Relaxed structures from a DFT study of Rh on Ga's site in GaP (F-43m)

They can include metastable forms and reference structures, such as a clean host or a free molecule. Learned potentials proposed many of the starting structures, and made any amorphous part.

A periodic cell (Ga127P128Rh, charge -1, net moment 3 μB), relaxed in r2SCAN:
256
Lattice="-10.9039 10.9039 10.9039 10.9039 -10.9039 10.9039 10.9039 10.9039 -10.9039" pbc="T T T"
P 6.815 6.816 -6.817
P 9.54 9.541 -6.819
P 6.812 12.269 -6.813
Ga 5.454 5.454 -5.454
Ga 8.178 8.18 -5.455
Ga 13.627 8.176 -5.455
Ga 10.901 10.903 -5.455
Ga 5.448 10.907 -5.45
P 6.816 4.091 -4.089
P 12.266 4.089 -4.089
P 4.088 6.814 -4.089
P 9.541 6.816 -4.09
P 6.814 9.541 -4.089
P 12.264 9.54 -4.09
P 4.086 12.27 -4.088
P 6.811 14.994 -4.088
Ga 10.903 2.726 -2.725
Ga 16.355 2.726 -2.722
Ga 8.178 5.453 -2.726
Ga 13.627 5.453 -2.725
Ga 5.451 8.178 -2.726
Ga 10.903 8.178 -2.726
Ga 2.724 10.908 -2.723
Ga 8.178 10.903 -2.725
Ga 5.451 13.63 -2.722
Ga 2.707 16.373 -2.703
P 6.811 1.361 -1.363
P 12.266 1.363 -1.362
P 17.715 1.365 -1.363
P 4.086 4.086 -1.363
P 9.539 4.089 -1.362
P 14.989 4.091 -1.362
P 6.814 6.815 -1.362
P 12.265 6.816 -1.361
P 4.088 9.541 -1.362
P 9.541 9.54 -1.361
P 1.362 12.271 -1.362
P 6.816 12.265 -1.362
P 4.09 14.99 -1.362
Ga 10.902 -0.001 -0.001
Ga 16.358 0.003 0.003
Ga 2.717 2.716 -0.007
Ga 8.174 2.723 -0.001
Ga 13.627 2.729 0.003
Ga 19.078 2.723 0.003
Ga 5.449 5.449 -0.001
Ga 10.901 5.453 0.004
Ga 2.724 8.177 -0.001
Ga 8.178 8.176 0.004
Ga 0.001 10.907 0
Ga 5.454 10.902 0.003
Ga 2.728 13.633 0.003
Ga 0.022 16.373 -0.017
Ga 5.448 16.353 0.003
Ga 2.708 19.059 -0.017
P 6.811 -1.364 1.362
P 12.266 -1.362 1.364
P 17.715 -1.362 1.366
P -1.365 1.365 1.365
P 4.085 1.36 1.361
P 9.539 1.361 1.362
P 14.99 1.365 1.365
P 1.361 4.086 1.362
P 6.812 4.087 1.362
P 12.265 4.091 1.366
P -1.364 6.814 1.363
P 4.086 6.814 1.361
P 9.54 6.815 1.367
P 1.363 9.541 1.364
P 6.816 9.54 1.366
P -1.363 12.27 1.362
P 4.09 12.265 1.365
P 1.363 14.99 1.366
P 1.36 20.442 1.352
Ga 10.902 -2.725 2.727
Ga 16.355 -2.721 2.726
Ga 2.717 -0.008 2.717
Ga 8.174 -0.001 2.724
Ga 13.627 0.003 2.729
Ga 19.078 0.003 2.723
Ga -0.005 2.725 2.726
Ga 5.447 2.722 2.723
Ga 10.898 2.727 2.727
Ga 16.351 2.73 2.73
Ga 2.723 5.449 2.724
Ga 8.174 5.449 2.729
Ga -2.73 5.454 2.728
Ga 13.621 5.46 2.736
Ga -0.001 8.178 2.726
Ga 5.452 8.174 2.726
Ga 10.903 8.178 2.738
Ga -2.725 10.906 2.724
Ga 2.728 10.902 2.729
Ga 8.185 10.896 2.736
Ga 0.003 13.63 2.727
Ga 5.455 13.626 2.73
Ga -2.719 16.363 2.717
Ga 2.728 16.353 2.724
Ga -0.001 19.082 2.714
P 6.816 -4.09 4.092
P 12.266 -4.089 4.089
P 4.086 -1.364 4.087
P 9.539 -1.362 4.09
P 14.989 -1.362 4.092
P 1.361 1.361 4.086
P 6.812 1.361 4.088
P 12.265 1.366 4.091
P -1.365 4.091 4.091
P 4.086 4.087 4.088
P 9.539 4.087 4.087
P 14.989 4.092 4.092
P 1.363 6.815 4.089
P 6.812 6.814 4.087
P 12.264 6.817 4.1
P -1.364 9.541 4.09
P 4.092 9.54 4.091
P 9.543 9.539 4.1
P -4.088 12.268 4.088
P 1.363 12.264 4.092
P 6.817 12.264 4.092
P -1.363 14.994 4.087
P 4.09 14.991 4.091
P 1.362 17.719 4.085
Ga 5.448 -0.002 5.45
Ga 2.723 2.723 5.45
Ga 5.454 5.449 5.45
Ga 0.001 16.357 5.449
Ga 5.453 -5.455 5.454
Ga 8.178 -2.727 5.454
Ga 13.627 -2.725 5.454
Ga 10.901 0.004 5.454
Ga -2.73 2.728 5.453
Ga 8.174 2.729 5.45
Ga 13.621 2.736 5.46
Ga -0.002 5.453 5.453
Ga 10.881 5.469 5.47
Ga 16.345 5.459 5.459
Ga -2.731 8.179 5.453
Ga 2.729 8.176 5.453
Ga 8.195 8.155 5.47
Ga 0 10.902 5.454
Ga 5.461 10.896 5.46
Ga -2.725 13.632 5.45
Ga 2.728 13.627 5.454
Ga 8.185 13.62 5.46
P 6.816 -6.818 6.816
P 4.087 -4.089 6.815
P 9.541 -4.09 6.816
P 6.813 -1.362 6.815
P 12.265 -1.361 6.817
P -1.365 1.363 6.814
P 4.085 1.361 6.815
P 9.54 1.367 6.816
P 1.362 4.089 6.815
P 6.811 4.087 6.816
P 12.264 4.1 6.818
P -1.366 6.816 6.816
P 4.092 6.815 6.816
P 9.565 6.84 6.841
P 14.981 6.817 6.817
P -4.094 9.54 6.815
P 1.364 9.54 6.817
P 6.825 9.539 6.817
P 12.241 9.516 6.84
P -6.813 12.269 6.815
P -1.364 12.267 6.816
P 4.091 12.265 6.816
P 9.542 12.256 6.817
Ga 8.178 -5.456 8.18
Ga 13.628 -5.456 8.177
Ga 5.45 -2.726 8.178
Ga 10.903 -2.726 8.179
Ga 2.723 -0.001 8.178
Ga 8.177 0.004 8.177
Ga -0.001 2.726 8.178
Ga 5.451 2.726 8.175
Ga 10.903 2.738 8.179
Ga -2.731 5.453 8.18
Ga 2.729 5.453 8.177
Ga 8.195 5.469 8.157
Ga -5.466 8.178 8.178
Ga -0.001 8.178 8.178
Ga 5.463 8.178 8.179
Rh 10.903 8.179 8.178
Ga -2.731 10.903 8.177
Ga 2.729 10.903 8.18
Ga 8.194 10.887 8.2
Ga -5.453 13.629 8.175
P 9.54 -6.819 9.541
P 6.814 -4.089 9.541
P 12.265 -4.091 9.54
P 4.088 -1.362 9.542
P 9.541 -1.361 9.541
P 1.362 1.364 9.541
P 6.815 1.366 9.541
P -1.365 4.089 9.541
P 4.091 4.091 9.541
P 9.542 4.1 9.54
P -4.094 6.815 9.541
P 1.364 6.816 9.54
P 6.824 6.817 9.54
P 12.24 6.84 9.516
P -6.827 9.539 9.539
P -1.366 9.54 9.541
P 4.092 9.541 9.541
P 9.565 9.516 9.516
Ga 5.449 -5.45 10.906
Ga 10.901 -5.456 10.903
Ga 2.724 -2.724 10.908
Ga 8.178 -2.725 10.903
Ga 0.001 -0.001 10.908
Ga 5.453 0.003 10.903
Ga -2.725 2.724 10.906
Ga 2.728 2.729 10.903
Ga 8.185 2.736 10.898
Ga 0 5.454 10.903
Ga 5.46 5.46 10.897
Ga -2.731 8.176 10.904
Ga 2.729 8.18 10.904
Ga 8.194 8.2 10.887
Ga -5.463 10.896 10.897
Ga 10.88 10.886 10.887
P 6.812 -6.813 12.268
P 4.087 -4.088 12.269
P 1.362 -1.363 12.271
P 6.816 -1.362 12.265
P -1.363 1.362 12.269
P 4.09 1.365 12.266
P -4.088 4.087 12.269
P 1.363 4.092 12.265
P 6.817 4.092 12.265
P -6.813 6.814 12.27
P -1.365 6.815 12.267
P 4.09 6.816 12.266
P 9.542 6.817 12.257
Ga 5.451 -2.722 13.63
Ga 2.728 0.003 13.633
Ga 0.003 2.726 13.63
Ga 5.455 2.73 13.627
Ga -2.726 5.449 13.632
Ga 2.728 5.454 13.628
Ga -5.454 8.174 13.63
P 6.811 -4.088 14.994
P 4.091 -1.362 14.991
P 1.363 1.366 14.99
P -1.363 4.086 14.994
P 4.09 4.091 14.992
Ga 2.708 -2.704 16.373
Ga 0.022 -0.017 16.373
Ga 5.449 0.003 16.354
Ga 2.728 2.723 16.354
Ga 0.001 5.448 16.357
P 1.362 4.085 17.719
Ga 2.708 -0.017 19.06
Ga -0.001 2.714 19.082
P 1.36 1.352 20.443
